Computed values

r²SCAN run on ordered Ti0.5Zr0.5N in P4/mmm, No. 123 finished: density of states within about 0.2 eV of the Fermi energy = 0.411 states/eV per atom, Fermi velocity averaged over the Fermi surface = 7.424 10⁵ m/s
PBEsol run on NaCl-type MoN finished: density of states within about 0.2 eV of the Fermi energy = 0.850 states/eV per atom, Fermi velocity averaged over the Fermi surface = 6.023 10⁵ m/s
LDA run on ordered Mg0.5Hg0.25Zn0.25O in P4/mmm, No. 123 finished: density of states within about 0.2 eV of the Fermi energy = 0.103 states/eV per atom
MS2 run on LiAg2P in Fm-3m finished: density of states within about 0.2 eV of the Fermi energy = 0.112 states/eV per atom
PBE run on MnP-type NiSi in Pnma, No. 62, under biaxial strain of -1.2% in the (001) plane finished: density of states within about 0.2 eV of the Fermi energy = 0.276 states/eV per atom
SCAN run on B2 RuTa finished: density of states within about 0.2 eV of the Fermi energy = 1.440 states/eV per atom, Fermi velocity averaged over the Fermi surface = 3.211 10⁵ m/s
LAK run on FeMnCaP2 in I-4m2, No. 119, at the lattice parameters of CaMnFeAs2 finished: density of states within about 0.2 eV of the Fermi energy = 0.578 states/eV per atom, spin polarization near the Fermi level = 3.81 %, maximum site-projected spin moment = 3.023 μB
revPBE run on BiIn2Pd2 in P3m1, No. 156 finished: density of states within about 0.2 eV of the Fermi energy = 0.455 states/eV per atom